Computed values

clean In0.5Ga0.5As(110), surface As atom (bonded to 2 Ga and In, and to O of the adsorbate; 0.6 Å below the adsorbate-free surface's top heavy atom) beside intact adsorbed O3, adsorbate coverage of 0.69 per nm²
functional: HSE06 ΔSCF on r2SCAN+rVV10 geometries
remark: its lab check passed, but had no case like this; the alloy is an ordered stand-in; at best metastable, as a reacted form is lower
As 3d5/2 relative binding energy (substrate line set to zero): 1.28 eV

clean InAs(110), surface As atom (bonded to 3 In, and to W of the adsorbate; 0.4 Å below the adsorbate-free surface's top heavy atom) beside the adsorbed product of the step WF6 → WF5* + F*, adsorbate coverage of 0.64 per nm²
functional: HSE06 ΔSCF on r2SCAN+rVV10 geometries
remark: its lab check passed, but had no case like this; the product may have lower forms; less sure, as electrons probably drifted into a level that the hole pulls down
As 3d5/2 relative binding energy (substrate line set to zero): 0.38 eV